DFT results

the reaction 7 Al(CH3CH(CH2)CH3)3(g) + TiCl4(g) → Al3Ti(s) + 4 Al(CH3CH(CH2)CH3)2Cl(g) + 13 CH3C(CH2)CH3(g) + 13/2 H2(g) by CCSD(T) with measured sublimation enthalpies and rev-vdW-DF2's formation energy of the solid => heat of reaction at 298 K (ΔH) 5.95 eV
otherwise clean Si(001)-2×1, band of the Si-H stretch of SiH bonded to three Si (one mode per cell) at the reacting site before the step H* + H* → H2(g) (at neighbouring atoms of two dimers in one row (Si-H and Ge-H)), 2.4 nm² cell by r2SCAN+rVV10 => harmonic vibrational frequency 2164 1/cm, anharmonic frequency (Morse estimate) 2084 1/cm, harmonic frequency ω of the deuterated analog (D for H) 1557 1/cm
clean InN(10-10), reaction NH3(g) → NH2* + H* (dissociative adsorption; NH2 goes to the In atom and H to the N atom) at two bonded surface atoms (bare In and bare N), 1.61 nm² cell by r2SCAN+rVV10 (remark: this method missed its lab check on barriers) => activation barrier relative to the adsorbed state 0.77 eV, ΔE_TS with reactants at infinite separation as reference -0.70 eV, reverse barrier 1.60 eV
conversion of aqueous [Cu(H2O)6]²⁺ to [Cu(C6H4NO2)(H2O)4]⁺ with uptake of one C6H4NO2⁻ and loss of 2 H2O, ligand, in any protonation state: picolinate by r2SCAN-D4/SMD//B3LYP-D4 with no outer waters (remark: the same calculation in ωB97M-V/SMD missed its lab check; the method's mean absolute error on like measurements is 8.8 log units) => common logarithm of the equilibrium binding constant at 25 °C 18.9
polar orthorhombic (Pca21) Hf0.5Zr0.5O2 with uncompensated vacancies on 3.12% of the O sites, (001) film at 0% biaxial strain, one quasi-random Hf16Zr16O62 cell by DFT (PBEsol) (remark: not checked against measurements) => calculated VBM–CBM gap (counting any defect levels) 1.4 eV
MoF6(ads) → MoF5(ads) + F(ads) on the Mo(111) surface by rev-vdW-DF2 (remark: the saddle is mainly another motion than the bond's breaking) => Mo–F distance in the transition state, breaking bond 2.20 angstrom, magnitude of the imaginary vibrational wavenumber at the saddle point, slab kept rigid 41 1/cm, Q_ads^TS (Bader, net) -1.78 e, ΔE_ZPE‡ for the forward reaction 0.01 eV
single Fe atom on free-standing graphene with a mono-H-terminated divacancy (4 rim atoms, one H each), at its deepest site by r2SCAN+rVV10 => magnitude of z relative to the sheet midplane 0.16 angstrom, atoms-in-molecules (AIM) charge on Fe 0.90 e, Hirshfeld spin population of Fe, N↑ − N↓ 1.78 μB, total spin magnetic moment 2 μB, minimum Fe–H distance 1.79 angstrom, minimum Fe–C distance 1.98 angstrom
adsorbate-free (111) surface of CoSi2 with Si/Co/Si as its top three atomic layers, surface Co atom (bonded to 7 Si, and to Ge of the adsorbate; 0.4 Å below the adsorbate-free surface's top heavy atom) beside reacted GeCl4 (split into Cl3Ge (on Co and Si) and Cl (on Co and Si)), coverage 0.91 per nm² by r2SCAN on r2SCAN+rVV10 geometries (remark: other products may be lower) => Bader effective charge of cobalt in the ground state -0.94 e, final-state partial charge on Co from Bader analysis, including the charge of the core hole -0.67 e
Ru(0001), with a quarter layer of O in hcp hollows (2×2), surface Ru atom (bonded to O and 9 Ru, and to 2 C of the adsorbate; 0.9 Å below the adsorbate-free surface's top heavy atom) beside the adsorbed product of the step Ru(dmbd)(CO)3 → C9H9O3Ru* + H* (Ru(dmbd)(CO)3 dissociates at a C-H bond of one of the diene's methyls; dmbd = 2,3-dimethylbutadiene), coverage 0.99 per nm² by r2SCAN+rVV10 (remark: the product may have lower forms) => interatomic distance between bonded Ru and O atoms 2.04 angstrom, shortest Ru–Ru bond length 2.64 angstrom, Ru-Ru bond length (max) 2.83 angstrom, length of the shortest ruthenium–carbon bond to the adsorbate 2.22 angstrom, longest surface–adsorbate Ru–C bond 2.24 angstrom
interstitial H in amorphous In-Ga-Zn oxide (In:Ga:Zn = 3:1:2), mean over samples by r2SCAN + transition-state theory (remark: a learned potential made the glass; the activation energy is too high, to judge by measurements) => log10(D [cm²/s]) (q = +1, T = 100 °C) -18.0, log10(D [cm²/s]) (q = +1, T = 200 °C) -14.5, log10(D [cm²/s]) (q = +1, T = 300 °C) -12.3, log10(D [cm²/s]) (q = +1, T = 400 °C) -10.7
V_O–2F complex near the a-SiO2/a-InGaZnO4 interface in model 2, 0.5 Å into the amorphous InGaZnO4 from interface 2 by hybrid DFT (HSE06) (remark: one site in one model) => net spin moment of the cell at charge 0 0.00 μB
single Bi adatom on one-layer MoS2 by rev-vdW-DF2 (remark: the same calculation in r2SCAN+rVV10 missed its lab check on metal adatoms) => adatom binding energy relative to the free atom (negative = bound) -0.416 eV
one Au atom on free-standing pristine monolayer 1H-MoS2, at 6% biaxial tension by r2SCAN+rVV10 (remark: this method missed its lab check) => maximum binding energy over all sites, relative to the free atom (positive = bound) 1.10 eV, saddle-point energy for passing through, measured from the free-atom limit 0.48 eV, adsorption energy at the most stable site relative to bulk Au, negative if more stable than the bulk 2.71 eV, E_f of the penetration transition state (μ_Au = bulk Au) 4.30 eV
layered hexagonal (held flat) GaN with B on 8.33% of the cation sites, clamped to the wurtzite phase's (0001) plane at -2% biaxial strain, one quasi-random Ga44B4N48 cell by r2SCAN+rVV10 (remark: not checked against measurements) => a lattice parameter 3.063 angstrom, unit-cell edge c 5.658 angstrom
O substituting for one Si atom at a depth of 4.5 Å in Mo/Si-terminated tetragonal MoSi2(110) by rev-vdW-DF2 => h_O above the clean-surface top atomic plane -4.26 angstrom, off-site relaxation distance of oxygen 0.47 angstrom, distance from the oxygen atom to its nearest molybdenum neighbor 2.19 angstrom, distance from the oxygen atom to its nearest silicon neighbor 2.42 angstrom, QTAIM charge of O -1.02 e, maximum displacement of the host atoms 0.19 angstrom
W single atom + V_S(top) + V_S(bottom), nearest pair, in free-standing 1T-SnS2 monolayer by RPBE on r2SCAN+rVV10 geometries (remark: not checked against measurements; a trap on the path costs more to leave) => penetration barrier through the sheet from the landing site 1.12 eV